r2SCAN molecular dynamics run on Si0.5Ge0.5(100)-(2×1), with one H on each dimer atom, then modified (added O: 19.6 per nm²), recoil ejection of SiO from the surface, kick along the outward normal to the group SiO as a whole with ligands that it shared with its neighbours, which has 2 Si-O, 1 Si-Ge and 1 O-Si bonds to the surface and whose Si lies 4.75 Å below the highest atom, 1.22 nm² cell at 0 K, one trajectory after a recoil of 16.37 eV (remark: may be off, as the trajectory didn't conserve energy well) finished: out-of-plane translational kinetic energy of the SiO group at time 6.51 fs = 13.38 eV, out-of-plane translational kinetic energy of the SiO group at time 13.8 fs = 8.67 eV, out-of-plane translational kinetic energy of the SiO group at time 22.59 fs = 5.01 eV, out-of-plane translational kinetic energy of the SiO group at time 36.09 fs = 2.43 eV, out-of-plane translational kinetic energy of the SiO group at time 54.09 fs = 1.10 eV, out-of-plane translational kinetic energy of the SiO group at time 87.09 fs = 0.39 eV